* NH2/NH-terminated β-Si3N4(0001) (6.0 NH2/nm², 6.0 NH/nm²), etch step (*N)SiF3 + SF4(g) → *N(SF3) + SiF4(g) (SF4 breaking the last Si-N back bond; once the site has reacted with 2 HF; the site also has a dative bond), 1.50 nm² cell: r2SCAN+rVV10 (remark: the reference surface relaxed to a lower form) change in zero-point energy upon adsorption, before reaction 0.01 eV